First-principles data

| crystal | symmetry | case | functional | remark | result |
|---|---|---|---|---|---|
| La<sub>2</sub>PdNiCu(010) surface | #11 | 6.2 Å slab | HSE | - | DOS near E<sub>F</sub> (about ±0.2 eV) 0.482 states/eV per atom |
| ScBiO<sub>4</sub> | #65 | Y-on-Sc substitution, on 1 of 4 sublattice sites | r2SCAN+rVV10 | - | substitution energy 0.09 eV |
| Nb<sub>2</sub>AlSb<sub>3</sub> | #115 | Si-on-Sb substitution (8-fold site), on 1 of 24 sublattice sites | r²SCAN | - | DOS near E<sub>F</sub> (about ±0.4 eV) 0.269 states/eV per atom |
| ScNi<sub>2</sub>P<sub>2</sub>(100) surface | #139 | 5.6 Å slab | vdW-DF | - | work function φ 4.06 eV |
| RuIrCo4 | Amm2 | (010) surface, 3.9 Å film | SevenNet-0 (machine-learned potential) | - | surface energy per unit area 2.69 J m⁻² |
| NbNi<sub>4</sub>Al<sub>5</sub> | #123 | - | optB86b-vdW | doubtful: it includes the strain energy of another functional's geometry | E<sub>form</sub> -0.60 eV atom⁻¹ |
| SrZrCu<sub>10</sub> | #47 | neutral Cu vacancy (site 2 of 5), 24-atom simulation cell | r²SCAN | - | DOS near E<sub>F</sub> (about ±0.4 eV) 0.521 states/eV per atom |
| Ba2In2O5 | Ima2 | Ge substituting for In (6-fold site), 1 in 8 | GGA-PBEsol | - | substitution energy 0.31 eV |
| Cr<sub>3</sub>MoC<sub>2</sub> | #42 | - | GGA-PBEsol | - | theoretical E<sub>g</sub> 0.00 eV |
| TiNb<sub>3</sub>Mo<sub>4</sub> | #47 | Hf-on-Nb substitution (site 1 of 2), x_Hf = 16.7% | vdW-DF-cx | doubtful | DOS near E<sub>F</sub> (about ±0.4 eV) 1.018 states/eV per atom |
| trirutile-type NiTa<sub>2</sub>O<sub>6</sub>(100) surface | - | 4.7 Å slab | HSE | - | E<sub>vac</sub> − E<sub>CBM</sub> 4.39 eV |
| BaMgPdAl(11-20) surface | #160 | 8.9 Å slab | mBEEF | - | DOS near E<sub>F</sub> (about ±0.2 eV) 0.715 states/eV per atom |
| La2PTe | R3m | neutral Te interstitial, 28-atom cell, from the pure elements | TM | doubtful: it includes the strain energy of another functional's geometry | E<sub>form</sub> 0.64 eV |
| KNCO | R3m | (11-20) surface, 6.2 Å film | GGA-PBEsol | - | ionization potential 5.44 eV |
| Sr4Mg4GaSn3 | Pm | - | HSE | - | DOS near E<sub>F</sub> (about ±0.4 eV) 0.230 states/eV per atom |
| Ba<sub>2</sub>MgS<sub>2</sub>I<sub>2</sub> | #139 | - | N12 | - | incompressibility 32 GPa |